DFT results

According to HSE, In$_2$BiS [P4/mmm, #123] has a ΔE$_f$ of -0.17 eV/atom.

At the PET-OMat-S (machine-learned potential) level, Zr$_4$GaSiC$_2$ [P$\bar{6}$m2, #187] shows a ΔE$_f$ of -0.79 eV/atom.

At the HSE level, GdCr$_2$Ge$_2$ [I4/mmm, #139] shows a ΔE$_f$ of -0.54 eV/atom.

According to GGA-PBEsol, Sn2Ge2Si3 [R3m] has a ΔE$_f$ of 0.10 eV/atom.

At the HSE06+D3(BJ) level, C5H5Br3GaN [P21/c] shows a ΔE$_f$ of -0.37 eV/atom.

At the GGA-PBEsol level, YAgO$_3$ [R$\bar{3}$c, #167] shows a ΔE$_f$ of -1.74 eV/atom.

According to RPA@r2SCAN, MnGaO$_3$ [P6$_3$/mmc, #194] has a ΔE$_f$ of -1.99 eV/atom.

At the r2SCAN-L level, MoRu3Si2 [P4/mmm] shows a ΔE$_f$ of -0.37 eV/atom.

At the LDA level, Mn$_3$Si [Fm$\bar{3}$m, #225] (remark: doubtful: it includes the strain energy of another functional's geometry) shows a ΔE$_f$ of -0.16 eV/atom. Experimentally, it has a formation enthalpy of -137 kJ/mol (298 K).

According to PET-MAD-S 1.6+D3(BJ) (machine-learned potential), MgHg$_2$ZnTe$_4$ [P$\bar{4}$m2, #115] has a ΔE$_f$ of -0.49 eV/atom.

According to MACE-MPA-0 (machine-learned potential), VTi5Al2 [R-3m] has a ΔE$_f$ of -0.19 eV/atom.

At the GGA-PBEsol level, FeCu$_3$C$_6$N$_6$ [P$\bar{3}$1m, #162] shows a ΔE$_f$ of 0.35 eV/atom.